DFT results

PBEsol on HSE06 geometries gives the Sn$_{Hf}$-C$_{O}$ associate in monoclinic HfO$_{2}$ in P2$_{1}$/c (charge +1, spin 1/2, on the O site with 3 Hf at a mean 2.08 Å, about C1 symmetry, nucleus: Sn with 5 O at 2.06 to 2.19 Å and 1 C at 2.14 Å, part of the defect, 2.14 Å from the atom with the most spin) (remark: this charge is never the stable one) a net spin on the atom (in its Voronoi cell) of -0.005 electrons.

r²SCAN+rVV10 predicts that Si DB with Si_2O backbonding near the HfSiO$_{4}$/Si(001) interface (0.6 Å into the Si from interface 2, the lower (001) face of Si against HfSiO4, total charge 0, reaction: Si• + H2S → Si-SH + H) (remark: one path at one site in one model; the bonds that change differ from those named; the released atom ends up bonded, not free; not checked against measurements) has an energy of the transition state relative to the neutral dangling bond alone and H2S in the gas of 0.78 eV and an energy of the final state relative to the neutral dangling bond alone and H2S in the gas of -0.11 eV.

r²SCAN on HSE06 geometries predicts that the F$_{O}$-F$_{O}$ associate in monoclinic O$_{2}$Zr (charge +1, spin 1/2, on the O site with 3 Zr at a mean 2.09 Å and the O site with 3 Zr at a mean 2.09 Å, about C1 symmetry, nucleus: Zr with 7 O at 2.07 to 2.30 Å, 3.33 Å from the atom with the most spin) has a net spin on the atom (in its Voronoi cell) of 0.049 electrons.

r2SCAN meta-GGA predicts that an O atom (of a hydroxyl; neighbours Zn at 2.12 Å (which has 4 O), In at 2.24 Å (6 O), In at 2.26 Å (5 O); H at 1.006 Å; 1.01 Å from the defect) at interstitial H (charge -1; as a hydroxyl; nearest metals Zn at 2.6 Å, Zn at 2.6 Å, In at 2.6 Å, In at 2.8 Å and In at 2.8 Å) in amorphous oxide with a metal composition of In:Ga:Zn = 2:1:3 (remark: such values missed their lab check; a learned potential made the glass; it may ionize in a larger cell; metals trap two of the electrons, and in HSE06 such forms are almost never as stable as charge +1; includes a lasting rearrangement of the glass) has a quadrupole coupling C_Q of ¹⁷O of -3.77 MHz and a field-gradient asymmetry η of 0.74.

r2SCAN meta-GGA predicts that interstitial Ni in 4H-SiC in P63mc (4H polytype, charge 0) has a Bader charge of C (mean over 4 atoms 2.0 Å from the defect's centre) of -2.68 e, a Bader charge of Si (mean over 2 atoms 2.2 Å from the defect's centre) of 2.71 e, a Bader charge of Si (mean over 4 atoms 2.3 Å from the defect's centre) of 2.72 e and a Bader charge of C (mean over 5 atoms 3.6 Å from the defect's centre) of -2.78 e.

r²SCAN + T-matrix and Boltzmann transport gives a Ta$_{i}$ center in diamond cubic Si (defect charge +2, spin moment 3 μ$_{B}$, phonon-electron scattering not included) (remark: this method missed its lab check on dopants that give free carriers; leaves out scattering by the defect's spin or reorientation) a lattice thermal conductivity at 300 K (1e17 defects/cm³) of 164 W/(m K), a lattice thermal conductivity at 300 K (1e18 defects/cm³) of 154 W/(m K), a lattice thermal conductivity at 300 K (1e19 defects/cm³) of 113 W/(m K) and a lattice thermal conductivity at 300 K (1e20 defects/cm³) of 47.8 W/(m K).

HSE06 hybrid DFT predicts that a vacant O site near the interface of SiO$_{2}$ on the (001) surface of Si$_{0.75}$Ge$_{0.25}$ strained to Si (2.0 Å into the amorphous SiO2 from interface 1, total charge 0, reaction: Si-Si + NH3 → Si-NH2 + H-Si) (remark: one path at one site in one model; an end point may not be fully relaxed; more than one step, with one saddle converged; the path dips below its end; not checked against measurements) has a reverse barrier of 1.00 eV.

DD-RSH-CAM gives an Au$_{Ta}$ center in ferroelectric LiO$_{3}$Ta in R3c a distance from the Au atom to its nearest neighbour, O (charge -2) of 1.97 Å, a displacement of the Au atom from the lattice site (charge -2) of 0.07 Å, a distance from the Au atom to its nearest neighbour, O (charge -3) of 2.11 Å, a displacement of the Au atom from the lattice site (charge -3) of 0.02 Å, a distance from the Au atom to its nearest neighbour, O (charge -4) of 2.01 Å and a displacement of the Au atom from the lattice site (charge -4) of 0.96 Å.